DFT results

Formula	Space group	Case	Functional	Remark	Result	experiment
orthorhombic Y3TaO7	Cmcm, #63	8 GPa	DFT (PBEsol)	doubtful	mean electron effective mass 0.92 m_e	-
Al3PAs2	P3m1	-	DFT-LDA	-	bulk modulus 80 GPa	-
Ti2GeO6	C222	-	r2SCAN meta-GGA	-	volume 19.0 Å³/atom	-
tetragonal Ca2TiSiO6	P4/mmm, #123	under uniaxial strain of -0.5% in the [110] direction	rigid-ion Morse (force field)	-	energy relative to the unstrained cell 0.238 meV/atom; uniaxial stress, positive in tension -1.467 GPa	-
GaBN2	R3m	-	r2SCAN meta-GGA	-	theoretical smallest direct gap 3.757 eV	-
wurtzite CdSe	P63mc	-	r2SCAN+D4	-	formation energy -0.74 eV/atom	formation enthalpy = -144.8 kJ/mol (hexagonal, 298 K)
orthorhombic PdNiSi2	Pmc21, #26	-	SevenNet-l3i5 (machine-learned potential)	-	formation energy -0.53 eV/atom	-
tetragonal MgHgZn2Te4	P-4m2, #115	under uniaxial strain of -0.75% in the [100] direction	PET-OMat-S (machine-learned potential)	without LO-TO splitting	highest zone-center phonon frequency 272 cm-1	-